Simulation summary

Formula; Space group; Case; Functional; Remark; Ionization potential (IP) [eV]; observed
(100)-oriented CsHSe surface; P21/m; 9.5 Å thick film; r2SCAN+SOC; -; 4.26; -
(001)-oriented CdF4Rb2 surface; I4/mmm; 6.9 Å thick film; PBEsol+D3; -; 5.41; -
(100)-oriented ordered Ga0.5Al0.5N surface; Pna21; 8.2 Å thick film; WC; -; 5.70; -
(100)-oriented tetragonal FSY surface; -; 9.3 Å thick film; r2SCAN meta-GGA; -; 5.73; -
(110)-oriented PoSn surface; F-43m; 5.1 Å thick film; DFT-LDA; -; 4.83; -
GeS3Si; P21/c; two-dimensional (2D) nanosheet, layer count 2; HSE06 hybrid DFT; -; 6.35; -
(001)-oriented KO6ScTi2 surface; C2/c; 11.7 Å thick film; HISS; -; 7.61; -
(010)-oriented AlB2Ga2P5 surface; Cm; 7.1 Å thick film; r2SCAN+D4; -; 5.62; -
(100)-oriented AgTbTe2 surface; P-421m; 6.9 Å thick film; GGA-PBEsol; not the ground state; 5.27; -
MnO4Pd; C2/m; two-dimensional (2D) nanosheet, 1-layer; rVV10; not the ground state; 7.86; -
(11-20)-oriented AuMgP surface; P3m1; 4.1 Å thick film; HSE06 hybrid DFT; doubtful: this k-mesh is coarse for a metal; 5.50; -
Ca2MnI6; -; S substituting for I in a sheet, 1 in 24; r2SCAN meta-GGA; doubtful; 6.46; -
AsP3; Pm; two-dimensional (2D) nanosheet, layer count 3; HSE06+D3(BJ); doubtful; 5.33; -
(100)-oriented CdCu2S4Si surface; I-42m; 5.4 Å thick film; HISS; -; 6.78; -
AtFPb; P4/nmm; two-dimensional (2D) nanosheet, 1-layer; rev-vdW-DF2; -; 6.05; -
(11-20)-oriented F6MgSn surface; R-3; 10.6 Å thick film; HSE12; -; 11.66; -
(11-20)-oriented BaO3Zr surface; R-3c; 11.8 Å thick film; HSE06 hybrid DFT; -; 6.83; -
(100)-oriented F3Li2Rb surface; Immm; 3.8 Å thick film; mBEEF; -; 7.39; -
(10-10)-oriented Be3N2 surface; P63/mmc; 9.8 Å thick film; r2SCAN+D3(BJ)-ATM; -; 5.15; -
MgB2C2; Pnnm; (001) surface, 9.7 Å film; HSE06 hybrid DFT; -; 5.45; -
Br6CdV2; C2/m; two-dimensional (2D) nanosheet, layer count 2; DFT-LDA; not the ground state; 4.76; -
BiSeBr; -; sheet; HSE06 hybrid DFT; doubtful; 6.67; -
PbS; P63/mmc; (11-20) surface, 12.2 Å film; DFT-LDA; -; 4.45; PbS (Fm-3m): ionisation energy 5 eV (photoemission threshold)
LiYbO2; -; (001) film, about 7 Å thick, with Y for the outermost Yb; GGA-PBEsol; 4f levels left out; 4.64; -